| crystal | symmetry | case | method | remark | result |
|---|---|---|---|---|---|
| Al3Cu2 | P-3m1, no. 164 | freestanding 0.78 nm (10-10) film, conduction along [1-210] at 300 K, 7 layers of atoms, each face ending in aluminum | PBEsol on rescaled r2SCAN geometries | not checked against measurements | ballistic conductance normalised to width 9.37 G₀/nm; ballistic conductance per unit cross-sectional area 0.930 ×10¹⁵ S/m²; specific ballistic conductance (G/A) divided by its bulk value 1.60; conductivity ratio σ/σ_bulk assuming equal, constant relaxation times 1.47 |
| an extra Cl atom in amorphous Al60Ti40 | - | in one cell, at the highest saddle of the easiest endless path, with nearby atoms Ti 2.29, Ti 2.30, Ti 2.32, Al 2.39, Al 2.40 Å away, without zero-point energy | PBEsol on rescaled r2SCAN geometries | not checked against measurements; the glass itself settled at a site, which makes this unsure; a most stable site has a host atom moved to another place, and a lower one may have been missed; the chain of hops may not join up in DFT; for H in metallic glasses such barriers are mostly above the measured ones; a learned potential made the glass | activation barrier for diffusion 2.28 eV |
| bare bixbyite In2O3(111) | - | ligand transfer O* + SOF2 → O-SOF* + F*, which hands F to a top In atom (originally bonded to 5 O), 1.78 nm² cell | HSE06-D3(BJ)//r2SCAN+rVV10 | not checked against measurements; a higher saddle may lie on the way; a ligand has nearly transferred in the adsorbed state | activation barrier relative to the adsorbed state 1.14 eV; highest overall barrier between any state and a later state on the energy profile 1.14 eV |
| monoclinic ZrO2 | P21/c, no. 14 | palladium substitutional on zirconium, charge -1, spin 1/2, about C1 symmetry, nucleus: O with 3 Zr at 2.09 to 2.20 Å and 1 Pd at 2.25 Å, 2.25 Å from the atom with the most spin | DD-PBE0 on HSE06 geometries | - | a_iso(¹⁷O) -72.1 MHz; electron–nuclear dipolar coupling constant T for ¹⁷O (A∥ = A_iso + 2T) -16.3 MHz; quadrupolar coupling constant χ of oxygen-17 -2.22 MHz; spin density integrated over the atom's Voronoi cell 0.105 electrons |
| reaction H2* + Cl* → HCl* + H* on Si-terminated MnP-type RhSi(011) (axes b < a < c) precovered with 8.8 Cl per nm² | - | in-plane cell area 1.58 nm² | harmonic transition-state theory on rev-vdW-DF2 | this method missed its lab check on clean surfaces' barriers | log10 k_fwd (s⁻¹ per site, unit coverages) at 200 °C 6.6; log10 k_fwd (s⁻¹ per site, unit coverages) at 300 °C 7.7; log10 k_fwd (s⁻¹ per site, unit coverages) at 400 °C 8.5; log10 of the reverse rate coefficient in s⁻¹ per surface site at 300 °C, for unit coverages of the reacting species 7.7 |
| MoP | P-6m2, no. 187 | freestanding 3.02 nm (0001) film, 19 atomic layers thick, Mo-terminated top and bottom, top side covered with 5.5 ordered H adatoms per nm², current in the [11-20] direction at 300 K | PBEsol + non-self-consistent spin-orbit coupling on rescaled r2SCAN geometries | not checked against measurements | ballistic conductance normalised to width 20.8 G₀/nm; ballistic conductance per unit cross-sectional area 0.537 ×10¹⁵ S/m²; specific ballistic conductance (G/A) divided by its bulk value 0.855; conductivity ratio σ/σ_bulk assuming equal, constant relaxation times 0.542; ballistic conductance normalized to the clean-film value in the same crystallographic direction 0.871 |
| surface reaction cyclo[CH2CH2CH2CHCH](ads) → cyclo[CH2CH2CHCHCH](ads) + H(ads) on Rh(100) | - | - | rev-vdW-DF2 | - | C-H separation at the saddle point for the dissociating bond 1.43 angstrom; modulus of the imaginary harmonic frequency of the transition structure on a rigid slab 669 1/cm; total net Bader charge of the adsorbed species in the TS geometry -0.02 e; zero-point energy correction to the forward activation energy -0.13 eV |
| Na2Si2O5 (amorphous) | - | reaction Na-O + HF → Na-F + H-O of one molecule with one Na-O bond, at one 2.39 Å bond picked as typical, with the attacked Na bonded to 4 O, and the leaving O to 1 Si and 5 Na at angles of 80°, 81°, 105°, 117° and 155° to the bond | r2SCAN+rVV10 | a learned potential made the glass; the molecule falls apart with no barrier | theoretical Γ-point band gap of the product supercell 4.12 eV |
| Al2O3 layer on the 4H-SiC(0001) surface | - | Al atom (bonded to 2 O at 1.77 to 1.79 Å, 1 C at 1.97 Å and 1 Al at 2.59 Å; 2.0 Å from the defect's centre; 1.1 Å into the amorphous Al2O3 from the interface at the C face (000-1) of 4H-SiC) at an O vacancy (charge -1; spin moment 1 μB; 1.8 Å into the amorphous Al2O3 from the interface at the C face (000-1) of 4H-SiC) in a stack | PBEsol ΔSCF on HSE06 geometries | atoms' shifts narrowly missed their lab check; one small model of the interface; the frozen core made Al's shifts 12% off in test molecules | Al 2p core-level shift in the initial-state approximation, with respect to the same atom in the absence of the defect -0.77 eV; Al 2p chemical shift due to final-state effects, relative to the same atom in the defect-free system -0.59 eV |
| amorphous oxide with a metal composition of In:Ga:Zn = 1:4:1 | - | O atom (bonded to 2 Ga and 1 Zn; 3.18 Å from the defect) at an O vacancy holding two H (charge +2; as one H on metal and a hydroxyl; the missing O was bonded to 3 Ga; nearest metals Ga at 1.5 Å, Zn at 2.9 Å, Ga at 3.0 Å, Ga at 3.0 Å and Ga at 3.0 Å) | HSE06 on r2SCAN geometries | such values missed their lab check; a learned potential made the glass; includes a lasting rearrangement of the glass | ¹⁷O NMR quadrupolar coupling parameter C_Q 5.41 MHz |
| GaN | - | pair made of a lithium substitutional on gallium and a scandium substitutional on gallium, charge -1, spin 1/2, about C1 symmetry, nucleus: Sc with 4 N at 1.99 to 2.11 Å, part of the defect, 4.65 Å from the atom with the most spin | HSE06 | not checked against measurements; the sign means little, as η is near 1 | e²qQ/h of ⁴⁵Sc 13.6 MHz; asymmetry parameter of the electric-field-gradient (EFG) tensor 0.94 |
| Si_Al defect near the interface between amorphous Al2O3 and the amorphous InGa3Zn2O8 beneath it | - | a-Al2O3 side, 0.3 Å from interface 2, site with 4 O nearest neighbors | HISS | one site in one model; shallow levels aren't counted | stable charge state q for any EF in the a-InGa3Zn2O8 gap 1 e |
| bare GaP(110) | - | etch step *PH + HCl(g) → Cl (on 1 Ga) + *PH-H (HCl splitting its H-Cl bond; once the site has reacted with 1 HCl), 1.25 nm² cell | transition-state theory on ωB97M-V//r2SCAN+rVV10 | not checked against measurements | log10 of the reaction rate per free site (s⁻¹) from the gas at 1 Torr and 250 °C -0.4; log10 of the reaction rate per free site (s⁻¹) from the gas at 1 Torr and 600 °C 1.0; log10 of the rate coefficient in s⁻¹ for crossing the activation barrier from the adsorbed state, 25 °C -4.3; log10 of the rate coefficient in s⁻¹ for crossing the activation barrier from the adsorbed state, 250 °C 3.2; log10 of the rate coefficient in s⁻¹ for crossing the activation barrier from the adsorbed state, 600 °C 7.3 |
| SiCl2CH3 adsorbed on tetragonal MoSi2(110) with mixed Mo/Si termination | - | - | optB88-vdW//rev-vdW-DF2 | the same calculation in rev-vdW-DF2 missed its lab check | formation energy (gas-phase reference states: CH4, SiH4, HCl, H2) -2.98 eV |
| amorphous SiO2 with a surface OH density of 4.1 nm⁻² | - | O atom (in C2H5OSi; bonded to C and Si) of the adsorbed product of the step O-H* + (O)2Si(OEt)2* → (O)3Si(OEt)* + EtOH (earlier: Si(OEt)4 binds at O-H and loses OEt as EtOH, then the grafted group loses OEt as EtOH to another O-H), 0.69 nm⁻² coverage | PBEsol ΔSCF on r2SCAN+rVV10 geometries | its lab check passed, but had no case like this; one small patch, and a learned potential made the glass; the surface is metastable, as it has a lower form; the product may have lower forms | O 1s binding energy (referenced to the vacuum level of the adsorbate-free surface, calibrated to one measured line) 537.87 eV; O 1s BE shift from the substrate signal -0.29 eV |
| TiSi | Pnma, no. 62 | potassium diffusion by exchange with a vacancy, Si-site substitution plus Si vacancy, b < c < a cell convention | optB86b-vdW on r2SCAN geometries | not checked against measurements; an upper bound; activation energies built on it missed their lab check | Em along [010] 2.34 eV; upper bound on the migration barrier within the (100) plane 4.23 eV; upper bound on the 3D migration barrier 4.35 eV; highest transition-state energy among the impurity hops, referenced to the ground-state impurity–vacancy complex 2.34 eV |